Simulation summary

PBEsol run on Fe2Co3Ge in P-3m1, uniaxial [0001] strain of -3%, laterally clamped finished: net magnetic moment μ = 1.58 μB per atom
HSE06 run on Mo3Ni in Pm-3n, on the lattice of Ta3Ni finished: net magnetic moment μ = 0.08 μB per atom
HSE06 run on Fe2NiZnN in P4/mmm finished: net magnetic moment μ = 1.07 μB per atom
SCAN run on B2 MnPd, -1.2% (001) biaxial strain (remark: not the ground state) finished: net magnetic moment μ = 2.30 μB per atom